Simulation summary

| Crystal | Space group | System | Functional | Remark | Result |
|---|---|---|---|---|---|
| Mo2 S2 Se4 Ti1 | P3m1 | - | HSE06 with spin–orbit coupling | - | S (undoped, 600 K) 0 μV K⁻¹ |
| intermetallic BaMg₂IrZn | P4/mmm | - | r2SCAN meta-GGA | - | principal component of the electric field gradient at the iridium site -12.2 ×10²¹ V/m²; EFG asymmetry (Ir) 0.00; magnitude of the Ir quadrupole coupling constant 241 MHz; highest Ir NQR frequency 121 MHz |
| intermetallic CaYIr₂Al | Imm2 | - | r2SCAN meta-GGA | - | principal component of the electric field gradient at the iridium site -41.1 ×10²¹ V/m²; EFG asymmetry (Ir) 0.35; magnitude of the Ir quadrupole coupling constant 811 MHz; highest Ir NQR frequency 414 MHz |
| NiPd | Pmma | - | r2SCAN with spin–orbit coupling | - | MAE/V 0.042 MJ/m³; magnetic anisotropy energy (MAE) 0.0068 meV per magnetic atom |
| rhombohedral GeSb₂Te₄ (0001)/cubic BN (110) interface | - | - | r2SCAN+rVV10 with HSE06 band edges | this method missed its lab check | conduction-band offset (GeSb₂Te₄ minus BN) -2.31 eV |
| NbIrGa | P-6m2 | - | r2SCAN meta-GGA | - | magnitude of the Ir quadrupole coupling constant 233 MHz; highest Ir NQR frequency 117 MHz |
| palladium gold fluoride (Pd₂AuF₆) | C2/m | 197Au Mössbauer spectrum | r2SCAN+rVV10 | - | gold quadrupole splitting Δ 0.42 mm/s; principal component of the electric field gradient at the gold site 3.56 ×10²¹ V/m²; EFG asymmetry (Au) 0.87 |
| zircon (ZrSiO₄) | - | fluorine–fluorine defect pair (F_O–F_O) | HSE06 hybrid DFT | F_O–F_O(0) is lower with its parts further apart; the host may rearrange around F_O–F_O(0) | pair binding energy (positive means attraction) for neutral defects 1.49 eV |
| CuAu4Zn4 | I4/mmm | 197Au Mössbauer spectrum | r2SCAN meta-GGA | - | gold quadrupole splitting Δ -0.47 mm/s; principal component of the electric field gradient at the gold site -4.31 ×10²¹ V/m²; EFG asymmetry (Au) 0.44 |
| Ni2IrPd | P4/mmm | - | r2SCAN meta-GGA | - | magnitude of the Ir quadrupole coupling constant 141 MHz; highest Ir NQR frequency 70.3 MHz |
| monolayer BiOBr on a 1T-TaS₂ electrode | - | - | r2SCAN+rVV10 with HSE06 band edges | this method failed a lab check: a barrier's change between two contacts, against spectra | electron barrier height 0.285 eV |
| rubidium silver uranium telluride (Rb₂Ag₂UTe₄) | C2/m | - | r2SCAN+rVV10 | - | principal component of the electric field gradient at the rubidium site -1.45 ×10²¹ V/m²; EFG asymmetry (Rb) 0.10; magnitude of the Rb quadrupole coupling constant 4.67 MHz; highest Rb NQR frequency 2.34 MHz; principal component of the electric field gradient at the silver site -1.11 ×10²¹ V/m²; EFG asymmetry (Ag) 0.72 |
| zinc-blende InP | F-43m | P on In's site | HSE06 hybrid DFT | - | (2+/1+) CTL above the VBM 0.89 eV; (2+/1+) CTL below the CBM 0.52 eV; (1+/0) CTL above the VBM 1.09 eV; (1+/0) CTL below the CBM 0.32 eV |
| intermetallic Ba₂IrGa₂ | R3̄m | - | r2SCAN+rVV10 | - | principal component of the electric field gradient at the barium site -3.53 ×10²¹ V/m²; magnitude of the Ba quadrupole coupling constant 20.1 MHz; highest Ba NQR frequency 10.1 MHz; principal component of the electric field gradient at the iridium site 11.0 ×10²¹ V/m²; EFG asymmetry (Ir) 0.00 |
| hafnium tungsten oxide (HfW₂O₈) | P2₁3 | tungsten on the hafnium site (W_Hf) | r2SCAN with HSE06 band edges | - | zero-phonon line for hole capture in charge state +1 3.02 eV; relaxation energy E_rel (hole capture, initial charge +1) 0.67 eV; average phonon energy for hole capture in charge state +1 107 meV; classical activation barrier to radiationless hole capture at a centre of charge +1 2.06 eV; photoluminescence peak energy for radiative recombination of a valence-band hole with the defect in charge state +1 2.35 eV; full width at half maximum of the emission band at 300 K for hole capture at charge +1 0.64 eV |
| intermetallic Ta₄CrMn | P4/mmm | - | r2SCAN meta-GGA | - | magnon stiffness constant D 399 meV Å²; exchange stiffness A 0.47 pJ/m |
| pyrochlore Cd₂Re₂O₇ | - | - | optB88-vdW | - | total magnetic moment per atom 0.00 Bohr magnetons per atom |
| ordered Ba₀.₅Sr₀.₅O | R3̄m | potassium dopant on a barium site (K_Ba), in the growth environment that most promotes this defect | r2SCAN with HSE06 band edges | - | formation energy with the Fermi level at midgap -0.69 eV |
| intermetallic ZrTiAl | Cmcm | - | r2SCAN meta-GGA | - | TCW 28 K |
| calcium nickel silicide (Ca₃Ni₃Si₂) | Pnma | Ni and Si on each other's sites, charge: 0 | r2SCAN meta-GGA | - | ΔE for site exchange of a nearby atom pair 1.62 eV |
| intermetallic Mg₃IrCu₂ | P3̄m1 | 193Ir Mössbauer spectrum | r2SCAN meta-GGA | - | iridium quadrupole splitting Δ -0.44 mm/s; principal component of the electric field gradient at the iridium site -2.87 ×10²¹ V/m²; EFG asymmetry (Ir) 0.00 |
| chalcopyrite BeGeAs₂ | - | germanium on the arsenic site (Ge_As) | DD-RSH-CAM | - | (0/1-) CTL above the VBM 0.23 eV; (0/1-) CTL below the CBM 1.06 eV |
| cubic SrTiO₃ (110) covered by tetragonal NbP (001) | - | - | r2SCAN+rVV10 | - | interface dipole potential step ΔV 0.61 eV |
| cobalt gold sulfide (CoAuS₂) | R3̄m | 197Au Mössbauer spectrum | r2SCAN meta-GGA | - | gold quadrupole splitting Δ -4.84 mm/s; principal component of the electric field gradient at the gold site -45.6 ×10²¹ V/m²; EFG asymmetry (Au) 0.00 |
| tetragonal Pb₂ZrTiO₆ (110) [perovskite (100)]/rhombohedral InGaZnO₄ (112̄0) interface | - | - | r2SCAN+rVV10 with HSE06 band edges | this method missed its lab check | conduction-band offset (Pb₂ZrTiO₆ minus InGaZnO₄) 0.92 eV |
| chalcopyrite CuAlS₂ | - | - | r2SCAN meta-GGA | - | max. EO coefficient rij 0.16 pm/V; largest EO figure of merit n³r 2.34 pm/V; max. EO figure of merit n³r/εr (εr parallel to the field) 0.30 pm/V |
| tetragonal Ca₄Bi₂O (001) covered by tetragonal NbAs (001) | - | - | r2SCAN+rVV10 | - | shortest nearest-neighbor distance across the interface 3.23 Å |
| zinc zirconium niobium oxide (ZnZrNb₂O₈) | P2 | - | r2SCAN with HSE06 band edges | - | EC − EF at the n-type dopability limit 0.82 eV |
| IrSb | P63/mmc | neutral Sb vacancy, Sb-rich | r2SCAN meta-GGA | ends as Ir on Sb's site, 4.8 Å from a vacancy of Ir | change in total magnetic moment 0.0 Bohr magnetons |
| cobalt manganese nitride (Co₃MnN₄) | I4̄2m | - | r2SCAN meta-GGA | - | TCW -1190 K |
| ZnTe | P63mc | electrons | HSE06 with spin–orbit coupling | - | peak relaxation-time-normalized power factor at 300 K with S at least 100 μV K⁻¹ in absolute value 1.4 ×10¹⁰ W/(m K² s) |
| Ag1 Bi2 Cl1 S3 | P2₁/m | - | HSE06 with spin–orbit coupling | - | S (undoped, 600 K) -5 μV K⁻¹ |